Calculated properties

Cs2ZnS2O6 (space group R-3m) / PBEsol (remark: without LO-TO splitting) / maximum zone-center phonon frequency (no LO-TO splitting) 920 cm-1
cubic K3Sb (space group Fm-3m) / PBEsol (remark: without LO-TO splitting) / maximum zone-center phonon frequency (no LO-TO splitting) 117 cm-1
1T-titanium(IV) selenide (space group P-3m1, No. 164), P = 2 GPa / GFN1-xTB (tight binding) (remark: doubtful: it relaxed to a cell whose proportions differ from the given one's by over 8%; without LO-TO splitting) / maximum zone-center phonon frequency (no LO-TO splitting) 259 cm-1
Mn4P (space group Pm-3m) / PBE (remark: not the ground state; without LO-TO splitting) / maximum zone-center phonon frequency (no LO-TO splitting) 549 cm-1